Calculated properties

When zinc-blende beryllium selenide [F4̄3m, no. 216] is calculated with r²SCAN+rVV10, the volume is 17 Å³ per atom.
We ran SCAN+rVV10 on Li3ReO4 [I-42m] and found that its volume is 11 Å³ per atom.
When Pb3ZnSe2Te2 [Amm2] is calculated with DFT-LDA (remark: doubtful), the mean electron mass is 0.21 electron masses.
When HfIr₆Ru [P4/mmm, no. 123] is calculated with DFT (PBEsol), the bulk modulus is 332 GPa.
When NiAs-type titanium monosulphide (-1.2% uniaxial strain along [1-100]) is calculated with r2SCAN meta-GGA, the density of states within about 0.2 eV of the Fermi level is 0.583 states/eV per atom, the mean Fermi velocity is 2.732 10⁵ m/s, the energy relative to the unstrained cell is 0.700 meV/atom and the uniaxial stress, positive in tension is -1.681 GPa.
When Ge₃Pb₂Si [Cm, no. 8] is calculated with HSE06 hybrid DFT, the energy of formation is 0.2 eV per atom.
When BaBiCdH [P3m1, no. 156] is calculated with DFT-LDA, the mean electron mass is 0.07 electron masses.
When AlAu₂Pd₂ [I4/mmm, no. 139] is calculated with r2SCAN meta-GGA, the resistivity from phonons at 300 K (in the basal plane) is 6.317 μΩ cm, the resistivity from phonons at 300 K (along c) is 6.907 μΩ cm, the electron-phonon coupling constant λ is 0.240 and the electrons' mean free path at 300 K is 19.98 nm.